| compound | system | method | remark | core-level Ru 3d5/2 binding-energy shift (relative to Ru bonded to 10 C in gaseous RuCp2) [eV] |
|---|---|---|---|---|
| OH-terminated α-cristobalite SiO<sub>2</sub>(101) bearing 4.9 single Si–OH groups per square nanometer | Ru atom (in HRu; bonded to H, and to 3 O of the surface) of the adsorbed product of the step O-Ru(C5H5)* + H2 → O-RuH* + CpH (earlier: RuCp2 binds at O-H and loses Cp as CpH), adsorbed at a surface density of 0.61 × 10¹⁴ per cm² | HSE06 ΔSCF on r2SCAN+rVV10 geometries | not checked against measurements; the product may have lower forms; about the mean of a spin-split line; less sure for a transition metal in a compound | 0.83 |